Calculated properties

## bare (110) face of tungsten, isopropoxodimethylaluminium adsorbed on a full inhibitor layer of butanethiol (bound by BuSH → C4H9S* + ½ H2; 6.1 per nm²), 1.48 nm² cell
r²SCAN+rVV10 results
remark: not checked against measurements
molecular adsorption energy (negative if bound): -0.37 eV

## amorphous HfO2 with 6.7 OH/nm², tris(methylcyclopentadienyl)yttrium adsorbed on a full inhibitor layer of aniline (bound by aniline + OH* → C6H6N* + H2O; 4.2 per nm²), less one molecule per cell,, 1.19 nm² cell
r²SCAN+rVV10 results
remark: not checked against measurements; one patch of a glass that a learned potential made
molecular adsorption energy (negative if bound): -0.99 eV

## clean TiN(100) surface, Mo(CO)6 adsorbed on a full inhibitor layer of ethanol (bound by EtOH → C2H5O* + ½ H2; 6.7 per nm²), 1.78 nm² cell
r²SCAN+rVV10 results
remark: not checked against measurements; its electronic state is in doubt
molecular adsorption energy (negative if bound): -0.35 eV

## bare (0001) face of ruthenium, tricarbonyl(trimethylenemethane)ruthenium adsorbed on a full inhibitor layer of CF3C2H4SH (bound by CF3C2H4SH → C3H4SF3* + ½ H2; 5.7 per nm²), less one molecule per cell,, 1.57 nm² cell
rev-vdW-DF2//r²SCAN+rVV10 results
remark: not checked against measurements; the reference layer relaxed to a lower form
molecular adsorption energy (negative if bound): -0.58 eV

## bare (110) face of molybdenum, MoO2Cl2 adsorbed on a full inhibitor layer of (dimethylamino)dimethyl(3,3,3-trifluoropropyl)silane (bound by SiMe2(C2H4CF3)(NMe2) → SiC7H15NF3* + ½ H2; 2.0 per nm²), less one molecule per cell,, 1.54 nm² cell
rev-vdW-DF2//r²SCAN+rVV10 results
remark: not checked against measurements
molecular adsorption energy (negative if bound): -5.02 eV

## bare Cu(111), bis(acetylacetonato)dicarbonylruthenium adsorbed on a full inhibitor layer of aniline (bound by aniline → C6H6N* + ½ H2; 5.4 per nm²), 1.48 nm² cell
r²SCAN+rVV10 results
remark: not checked against measurements
molecular adsorption energy (negative if bound): -0.53 eV

## amorphous SiO2 with 4.1 OH/nm², tricarbonyl(trimethylenemethane)ruthenium adsorbed on a full inhibitor layer of benzoic acid (bound by PhCOOH + OH* → C7H5O2* + H2O; 3.4 per nm²), less one molecule per cell,, 1.45 nm² cell
ωB97M-V//r²SCAN+rVV10 results
remark: not checked against measurements; one patch of a glass that a learned potential made; the slab has a lower form
molecular adsorption energy (negative if bound): -0.89 eV